{"compound": "H2O/Si0.5Ge0.5(100) adsorption system, clean p(2×2) substrate with buckled dimers", "system": "adsorbed as the whole molecule, 0.82 per square nanometre", "method": "RPBE-D3//r2SCAN+rVV10", "remark": "the same calculation in r2SCAN+rVV10 missed its lab check; one random arrangement of the alloy", "adsorption energy (negative if bound) [eV]": -0.53}
{"compound": "bare TiN(100) surface", "system": "bis(ethylcyclopentadienyl)ruthenium adsorbed on a full inhibitor layer of aniline (bound by aniline → C6H6N* + ½ H2; 4.5 per nm²), less one molecule per cell,, surface cell area 1.78 nm²", "method": "optB88-vdW//r2SCAN+rVV10", "remark": "not checked against measurements; its electronic state is in doubt", "molecular adsorption energy (negative if bound) [eV]": -1.06}
{"compound": "gaseous HfH2Cl", "system": "name: chlorodihydridohafnium", "method": "ωB97M-V without VV10//ωB97X-D3(BJ)", "dipole moment [D]": 0.50}
{"compound": "gas-phase ion-pair formation e⁻ + (SiMeCl2)2 → CH3SiCl2SiCl2CH2⁺ (rearranged) + H⁻ + e⁻", "system": "parent molecule: 1,1,2,2-tetrachloro-1,2-dimethyldisilane", "method": "CCSD(T)//ωB97X-D3(BJ)", "remark": "not checked against measurements", "thermochemical threshold energy at 0 K [eV]": 9.43}
{"compound": "TiSi2", "space_group": "Fddd, No. 70", "system": "Sn_i migration, c > b > a", "method": "r2SCAN", "Bader charge of Sn (in the lowest state) [e]": -0.29, "magnetic moment of Sn (in the lowest state) [μB]": 0.0, "relaxation volume (in the lowest state) [Å³]": 28.1, "shortest Sn-Ti distance (in the lowest state) [Å]": 2.65, "shortest Sn-Si distance (in the lowest state) [Å]": 2.65}
{"compound": "Cu", "space_group": "Fm-3m", "system": "Ag-H pair (Ag on Cu's site and interstitial H), 108-site supercell, 2.05 Å apart, sharing 4 host neighbours, H beside 5 Cu", "method": "r2SCAN", "remark": "not checked against measurements", "binding energy (positive if they attract) [eV]": -0.106}
{"compound": "gas-phase reaction La(NHtBu)3 → La(NHtBu)2 + NHtBu", "method": "PBE0-D3(BJ)", "La-N distance to the leaving ligand in the reactant [Å]": 2.284, "total Wiberg-Mayer bond order to the leaving ligand": 1.01, "relaxed force constant of the bond that breaks [N/m]": 176, "Bader charge on the leaving ligand in the reactant [e]": -0.67, "electronic dissociation energy to unrelaxed fragments [kJ/mol]": 371}
{"compound": "carbon-doped oxide (SiCOH) with one CH3 per Si (amorphous Si22C22O33H66 model)", "system": "one N2 molecule", "method": "transition-state theory on rev-vdW-DF2 on r2SCAN+rVV10 geometries", "remark": "not checked against measurements; the glass is a bond-switching model; uncertain by an order of magnitude or more; a real film may be far more permeable; in some cells what the saddle joins is unconfirmed, or a lower path may be missing, or the top is approximate, as no saddle converged, or the gas only turns or shifts at the saddle, or one of the path's saddles is unconfirmed, so the barrier may be too low", "log10 of the permeability in mol/(m s Pa) (dilute gas, 25 °C, median over 5 cells)": -19.8, "log10 of the permeability in mol/(m s Pa) (dilute gas, 200 °C, median over 5 cells)": -17.8, "log10 of the permeability in mol/(m s Pa) (dilute gas, 400 °C, median over 5 cells)": -16.8}
{"compound": "the reaction PH2* → PH* + H* on Ru/Si-terminated CsCl-type RuSi(110)", "method": "rev-vdW-DF2", "remark": "not checked against measurements", "reaction energy (each species adsorbed separately) [eV]": 0.27}
{"compound": "bcc W Σ9 (114)[1-10] symmetrical tilt grain boundary containing Co", "system": "on W sites, solute coverage 4.69 atoms/nm²", "method": "LDA", "remark": "the functionals differ on the solute's moment", "magnetic moment of the Co solute [μB]": 0.00}
{"compound": "NH2/NH-terminated amorphous Si3N4 (4.3 NH2/nm², 4.3 NH/nm²)", "system": "(benzene)(1,3-cyclohexadiene)ruthenium adsorbed, surface cell area 1.16 nm²", "method": "transition-state theory on HSE06-D3(BJ)//r2SCAN+rVV10", "remark": "not checked against measurements; one patch of a glass that a learned potential made; the slab has a lower form", "Arrhenius activation energy of molecular desorption (250 °C) [eV]": 0.91, "log10 of the rate constant of molecular desorption in s⁻¹ (150 °C)": 7.0, "log10 of the rate constant of molecular desorption in s⁻¹ (250 °C)": 9.2, "log10 of the rate constant of molecular desorption in s⁻¹ (350 °C)": 10.6, "log10 of the rate constant of molecular desorption in s⁻¹ (450 °C)": 11.5}
{"compound": "the gas-phase dissociative ionization e⁻ + NbOCl3 → NbCl3 + O⁺ + 2 e⁻", "method": "CCSD(T)//ωB97X-D3(BJ)", "remark": "not checked against measurements; some of this molecule's thresholds have a large triples correction", "thermochemical threshold energy at 0 K [eV]": 21.16}